Calculated properties

formula, symmetry, case, method, remark, result
WSSe, "Pnma, #62", "2D sheet, 2 monolayers", rev-vdW-DF2, -, reciprocal of the direction-averaged inverse hole effective mass 1.078 m_0
Ta7Ir6, R-3m, "(10-11) surface, 8.9 Å film", HSE03, -, calculated VBM–CBM gap 0.00 eV
Ti2Co, "I4/mcm, #140", "(100) slab, 8.7 Å thick", r2SCAN+rVV10, -, surface energy σ 2.59 J m-2
TaNbMoP3, "Amm2, #38", "(010) slab, 9.8 Å thick", HSE, "doubtful: the cells may differ in a second way, such as a distortion that only some of them made, so their differences needn't come from the stated change", density of states within about 0.2 eV of the Fermi energy 0.395 states/eV per atom
Ti3Sn, "Pm-3m, #221", "As_Ti center, substitution level 1/24", GGA-PBEsol, -, substitution energy E_sub -0.89 eV
TaAu4, "I4/mmm, #139", -, GGA-PBEsol, doubtful: it relaxed to a cell whose proportions differ from the given one's by over 8%, K0 186 GPa
LiAuS2, "C2/m, #12", "(100) slab, 10.1 Å thick", AM05, -, electron affinity 5.39 eV
CaScAuTe3, "P2_1/m, #11", -, PET-MAD-S 1.6 (machine-learned potential), -, K0 43 GPa
Mg2Cd4TeSe5, "P1, #1", -, HSE, -, average bond length from Se to its 4 closest atoms 2.642 Å
ScZr4Se8, "R-3m, #166", "Vac_Zr⁰ center (site 1 of 2), periodic cell with 26 atoms", GFN1-xTB (tight binding), doubtful: it relaxed to a cell whose proportions differ from the given one's by over 8%, density of states within about 0.4 eV of the Fermi energy 2.079 states/eV per atom
In2CrTeO8, "Cmmm, #65", "(010) slab, 10.3 Å thick", r2SCAN+rVV10, -, ionization potential (IP) 6.67 eV
Rb2Sb2Al2O7, "P-3m1, #164", -, HSE, -, calculated VBM–CBM gap 4.63 eV
Hf5Al, "P-62m, #189", -, rMS-RPBEl, -, cell volume per atom 21.0 Å^3/atom
HfZrTi2N4, P4/mmm, "Mo substituting for Ti, 1 in 8", GGA-PBEsol, doubtful, substitution energy E_sub 2.95 eV
cubic PdSe2, -, "Sc_Pd center, substitution level 1/8", r²SCAN, -, unit-cell parameter a 6.281 Å; mean distance between the dopant and its 6 nearest neighbours 2.726 Å; change in cell volume per atom 2.145 %
ordered Hf0.5Zr0.25Ti0.25PtS4, "C2/m, #12", -, AK13, -, reciprocal of the direction-averaged inverse hole effective mass 1.133 m_0